Computed values

- ordered In0.5Al0.5As0.5Sb0.5 [R3m], neutral In_Al center, 28-atom cell: DFT-PBE density of states within about 0.4 eV of the Fermi level 0.069 states/eV per atom
- C15 Laves phase BaPd2 [Fd-3m]: DFT-PBE density of states within about 0.4 eV of the Fermi level 0.300 states/eV per atom
- HfTi2N3 [P-3m1]: vdW-DF-cx density of states within about 0.4 eV of the Fermi level 0.364 states/eV per atom
- Ti2CO [R-3m], Hf_Ti center, 7.14% Hf: DFT-PBEsol density of states within about 0.4 eV of the Fermi level 0.387 states/eV per atom
- TiVC2 [R-3m], neutral C_i center, 28-atom cell: DFT-PBE density of states within about 0.4 eV of the Fermi level 0.364 states/eV per atom
- Pd3Au2CuSn6 [P-3m1], Ga_Au center, 25% Ga: DFT-PBE density of states within about 0.4 eV of the Fermi level 0.404 states/eV per atom
- GaAl3N3P [P3m1], neutral Al_Ga center, 32-atom cell: DFT-r2SCAN density of states within about 0.4 eV of the Fermi level 0.053 states/eV per atom
- Al3Sn [I4/mmm]: PBE+D3(BJ) density of states within about 0.4 eV of the Fermi level 0.473 states/eV per atom
- ScNbB2 [Pmc2_1], neutral Sc_Nb center, 32-atom cell: DFT-PBE density of states within about 0.4 eV of the Fermi level 0.539 states/eV per atom
- HgSiCSe, neutral Si vacancy in a sheet, under +1.5% of biaxial strain in its plane, 36-atom cell: DFT-PBE density of states within about 0.4 eV of the Fermi level 0.349 states/eV per atom
- NbSiC2 [P3m1]: DFT-PBE density of states within about 0.4 eV of the Fermi level 0.369 states/eV per atom
- HfMoN2 [P-6], Zr_Hf center (3-fold site), 16.7% Zr: DFT-r2SCAN density of states within about 0.4 eV of the Fermi level 0.196 states/eV per atom